| Formula | Space group | Case | Theory | Remark | Result | experiment |
|---|---|---|---|---|---|---|
| CaPd4Ga6 | P-6m2 | Au substituting for Pd (9-fold site), 1 in 12 | DFT-PBEsol | - | substitution energy 0.68 eV | - |
| Cu2Ag7 | P-3m1, trigonal | Pt incorporated on the Ag sublattice (site 2 of 4), substituted fraction x = 1/28 | DFT-PBEsol | - | density of states within about 0.4 eV of the Fermi level 0.272 states/eV per atom | - |
| NiRh4Fe | Pm, monoclinic | - | DFT-r2SCAN | - | density of states within about 0.4 eV of the Fermi level 1.113 states/eV per atom; spin polarisation near the Fermi level -6.68 %; largest spin moment on one atom 3.235 μB | - |
| AlTl8 | C2/m, monoclinic | - | SOGGA | - | density of states within about 0.4 eV of the Fermi level 0.441 states/eV per atom | - |
| MoNb2TaS8 | P-6m2, hexagonal | neutral vacant S site (site 4 of 4), supercell of 48 atoms | r2SCAN+rVV10 | - | density of states within about 0.4 eV of the Fermi level 0.299 states/eV per atom; spin polarisation near the Fermi level -32.92 %; net spin moment of the cell 6.515 μB; largest spin moment on one atom 0.491 μB | - |
| SnSi2Se6 | C2/c, monoclinic | - | DFT-HSE06 | - | volume 28.4 Å³ per atom | - |
| zinc-blende MgSe | F-43m, cubic | - | DFT-r2SCAN | - | calculated band gap 3.34 eV | band gap 4.05 eV (zinc blende, 300 K) |
| NaRbSe | P4/nmm, tetragonal | - | LAK | - | calculated widest gap near the Fermi level 2.738 eV; calculated gap between filled and empty levels 2.738 eV | - |
| Mg2RaS3 | Immm, orthorhombic | As incorporated on the S sublattice (6-fold site), substituted fraction x = 1/27 | DFT-r2SCAN | - | lattice constant a 4.219 Å; lattice constant b 5.253 Å; lattice constant c 13.03 Å; mean distance from the doped site to its 2 nearest neighbours 2.572 Å; change in volume per atom 0.637 % | - |
| PdPtTe3Se | P3m1, trigonal | ultrathin sheet, layer count 2 | rVV10 | - | cleavage energy 0.85 J/m² | - |
| Sr2BaO | Fd-3m, cubic | Hf incorporated on the Sr sublattice, substituted fraction x = 1/16 | r2SCAN+rVV10 | doubtful: the moment doesn't fit the electron count, so bands are partly filled on this k-mesh | net spin moment of the cell 0.909 μB; largest spin moment on one atom 0.662 μB | - |
| NbC | Amm2 | - | DFT-r2SCAN | - | bulk modulus 279 GPa | NbC (NaCl type, Fm-3m): bulk modulus 311 GPa |
| Zn4Cd2S3Se3 | P3m1, trigonal | neutral S self-interstitial, supercell size: 48 atoms, reference: pure elements | optB88-vdW | doubtful: it includes the strain energy of another functional's geometry | formation energy 1.50 eV | - |
| Cu4AgTi3 | Pmm2, orthorhombic | neutral vacant Cu site (next to 4 Ag, 6 Cu and 2 Ti), supercell of 32 atoms | DFT-PBEsol | - | density of states within about 0.4 eV of the Fermi level 0.837 states/eV per atom | - |
| Lu8CNO6 | Fm-3m, cubic | - | DFT-r2SCAN | - | volume 13.0 Å³ per atom | - |
| SnAg4Au | - | (010)-cut slab, around 9 Å in thickness, indices relative to the ordered structure's axes | DFT-HSE06 | - | calculated band gap 0.00 eV | - |